Crystal; Symmetry; lab value; Method; Bulk modulus [GPa]
ordered Hg0.5Zn0.5Se0.5Te0.25S0.25; R3m; -; Stillinger-Weber (force field); 67
Mg2Cd2ZnHgTe6; C2; -; DFT-LDA; 45
AlSb; F-43m; bulk modulus 58 GPa (zincblende); DFT-LDA; 56
TaNb3AsP3; Cm; -; PET-OMat-S (machine-learned potential); 184
B2 MgAg; -; bulk modulus 67.6 GPa (beta', single crystal, 150 K, from single-crystal elastic constants); DFT-LDA; 82
ordered W0.5Mo0.5Ge0.5Si1.5; Amm2; -; PET-OMat-S (machine-learned potential); 196
BiSbTe3; P2/m; -; PET-MAD-S 1.6+D3(BJ) (machine-learned potential); 28
Ni3Ga2Sb2; C2/m; -; MACE-MPA-0 (machine-learned potential); 73
Y2Sc3N5; Immm; -; DFT (PBE); 178
ordered Na0.5Li0.5AgCl2; Pmm2; -; DFT (PBEsol); 40
In; I4/mmm; bulk modulus 41.1 GPa (300 K); r2SCAN meta-GGA; 42
Cu3AgI4; P-43m; -; DFT (PBEsol); 45
In2GaPAs2; P3m1; -; DFT (PBEsol); 63
Nb5CrGa2; P-4m2; -; PET-OMat-S (machine-learned potential); 142
FeNiGeSi; P21; -; SevenNet-0 (machine-learned potential); 150
ordered Na2AgSb0.5As0.5; Amm2; -; DFT (PBE); 26